Formula; Space group; Functional; Electronic density of states near the Fermi level (within about 0.4 eV) [states/eV per atom]
Ti3Co2Si3; Cmcm; SCAN; 0.734